Simulation summary

Th2SbO2(112) slab [I4/mmm] / r2SCAN meta-GGA / E_surf 1.1 J/m²
Cu2LaGe2(112) slab [I4/mmm] / r²SCAN+rVV10 / E_surf 1.4 J/m²
CaPdH2 [P4/mmm], (110) surface / r²SCAN+rVV10 / E_surf 0.9 J/m²
TiMoN2 [P63/mmc], (10-10) surface / r2SCAN meta-GGA / E_surf 1.3 J/m²
Mg2I3(10-10) slab [P-31m] / r²SCAN+rVV10 / E_surf 0.1 J/m²
ScCs3As2(110) slab [Ibam] / r²SCAN+rVV10 / E_surf 0.3 J/m²
HfGeTe [P4/nmm], (001) surface / r²SCAN+rVV10 / E_surf 0.2 J/m²
TaB [Cmcm], (001) surface / DFT (PBE) / E_surf 3.5 J/m²